Calculated properties

Crystal  Space group  Functional  Remark  Result
Pa2VO6  Pnnm, no. 58  DFT (r2SCAN)  -  mean V spin moment together with the spin it induces in its surroundings 3 μB
LiTlFe2Cl8  C2/m, no. 12  r2SCAN+U+rVV10  -  mean Fe spin moment together with the spin it induces in its surroundings 5 μB
AgCoF4  P21/c, no. 14  r2SCAN+U  -  mean Co spin moment together with the spin it induces in its surroundings 4 μB
NaEuHfNbO6  F-43m, no. 216  r2SCAN+U  -  mean Eu spin moment together with the spin it induces in its surroundings 6.99 μB
La5Re2O12  C2/m, no. 12  DFT (r2SCAN)  With all its spins parallel, the crystal lies 25 meV per spin above this order in r2SCAN, which is far less than in the model. So its spins don't follow the model, and none of these values can be relied on  mean Re spin moment together with the spin it induces in its surroundings 1.06 μB
VPd4Au  Pmmm, no. 47  DFT (r2SCAN)  -  mean V spin moment together with the spin it induces in its surroundings 1.54 μB
Ca2Co  I4/mmm, no. 139  DFT (r2SCAN)  With all its spins parallel, the crystal lies 106 meV per spin above this order in r2SCAN, which is far more than in the model. So its spins don't follow the model, and none of these values can be relied on  mean Co spin moment together with the spin it induces in its surroundings 0.99 μB
CuCrZrS4  Cm  DFT (r2SCAN)  -  mean Cr spin moment together with the spin it induces in its surroundings 3 μB
K2Cu(CO3)2  Fdd2, no. 43  r2SCAN+U  -  mean Cu spin moment together with the spin it induces in its surroundings 1 μB
La2ScSi2  Immm, no. 71  DFT (r2SCAN)  With all its spins parallel, the crystal lies 67 meV per spin above this order in r2SCAN, which is far more than in the model. So its spins don't follow the model, and none of these values can be relied on  mean Sc spin moment together with the spin it induces in its surroundings 1.12 μB
HfTi2  P6/mmm, no. 191  DFT (r2SCAN)  With all its spins parallel, the crystal lies 15 meV per spin above this order in r2SCAN, which is far less than in the model. So its spins don't follow the model, and none of these values can be relied on  mean Ti spin moment together with the spin it induces in its surroundings 0.59 μB
Zn3CoO4  Pmn21, no. 31  r2SCAN+U  -  mean Co spin moment together with the spin it induces in its surroundings 3 μB
LaCrSi  Pnma, no. 62  DFT (r2SCAN)  -  mean Cr spin moment together with the spin it induces in its surroundings 4.18 μB
γ-nickel(II) orthosilicate  -  r2SCAN+U  -  mean Ni spin moment together with the spin it induces in its surroundings 2 μB
Zr2TiIn  C2/m, no. 12  DFT (r2SCAN)  With all its spins parallel, the crystal lies 64 meV per spin above this order in r2SCAN, which is far less than in the model. So its spins don't follow the model, and none of these values can be relied on  mean Ti spin moment together with the spin it induces in its surroundings 1.67 μB
Rh4Cu3Ge  I4/mmm  DFT (r2SCAN)  -  mean Rh spin moment together with the spin it induces in its surroundings 0.44 μB